Simulation summary

compound	case	functional	remark	result
thermal ALD of Ni2Si on Ni-terminated δ-Ni2Si(100) (axes b < a < c) from Ni(Me-amd)2, then Si2Cl6, then H2	doses: 10 Pa for 2 s then 100 Pa for 10 s then 100 Pa for 10 s, with 5 s purges, Me-amd: N,N'-dimethylacetamidinate	a mean-field microkinetic model on RPBE//rev-vdW-DF2 (worse than guessing on published processes)	this model missed its lab check; growth from the precursor alone may be false; the precursor already loosens a ligand as it lands; the model has no sink for the precursor's carbon, so any that stays limits growth; unlimited, CVD-like growth from an endless supply of gas, off the film's composition	net growth per cycle of nickel at a deposition temperature of 400 °C 130000 atoms/nm²; net growth per cycle of silicon at a deposition temperature of 400 °C 0.00 atoms/nm²
NiSi2 film grown by thermal ALD from sequential Ni(CO)4 and SiH3CH3 exposures, in that order, on Si-terminated NiSi2(111)	doses: 10 Pa for 2 s then 100 Pa for 10 s, with 5 s purges	a mean-field microkinetic model on rev-vdW-DF2 (worse than guessing on published processes)	this model missed its lab check; growth from the precursor alone may be false; the model has no sink for the precursor's carbon, so any that stays limits growth; saturation is unsure, as dense layers rebuild the surface; no growth of NiSi2, with solid C favoured; that may be false, as this functional puts deposition too far uphill	net growth per cycle of nickel at a deposition temperature of 200 °C 0.00 atoms/nm²; net growth per cycle of silicon at a deposition temperature of 200 °C 0.00 atoms/nm²; net growth per cycle of nickel at a deposition temperature of 300 °C 0.00 atoms/nm²; net growth per cycle of silicon at a deposition temperature of 300 °C 0.00 atoms/nm²; net growth per cycle of nickel at a deposition temperature of 400 °C 0.13 atoms/nm²; net growth per cycle of silicon at a deposition temperature of 400 °C 0.26 atoms/nm²
thermal ALD of NiSi on Ni/Si-terminated NiSi(111) from Ni(tmeda)Cl2, then Si2H6	doses: 10 Pa for 2 s then 100 Pa for 10 s, with 5 s purges, tmeda: tetramethylethylenediamine	a mean-field microkinetic model on rev-vdW-DF2 (worse than guessing on published processes)	this model missed its lab check; growth from the precursor alone may be false; the model has no sink for the precursor's carbon, so any that stays limits growth; some by-products' volatility is assumed; self-limited growth, off the film's composition; the amount may depend on the film's assumed reach	net growth per cycle of nickel at a deposition temperature of 200 °C 17 atoms/nm²; net growth per cycle of silicon at a deposition temperature of 200 °C 34 atoms/nm²; net growth per cycle of nickel at a deposition temperature of 300 °C 19 atoms/nm²; net growth per cycle of silicon at a deposition temperature of 300 °C 38 atoms/nm²; net growth per cycle of nickel at a deposition temperature of 400 °C 21 atoms/nm²; net growth per cycle of silicon at a deposition temperature of 400 °C 42 atoms/nm²